First-principles data

GeS3Sr (R32) by MACE-MPA-0 (machine-learned potential) -> bulk modulus K 52 GPa
6H-SiC (P63mc), started as P63mc (form 2) by LDA (remark: doubtful: it includes the strain energy of another functional's geometry) -> energy relative to the P63mc (form 1) phase 0.18 meV atom⁻¹
CoGe6Ni2 (I4/mmm), +1% (001) biaxial strain by MACE-MPA-0 (machine-learned potential) -> strain energy 1.790 meV atom⁻¹, direction-averaged in-plane stress σip (positive for tension) 1.792 GPa
CrF12HfZr2 (R-3m), +3.6% (0001) biaxial strain, out-of-plane dimension fixed by PBEsol (remark: doubtful) -> spin polarisation near the Fermi level 29.24 %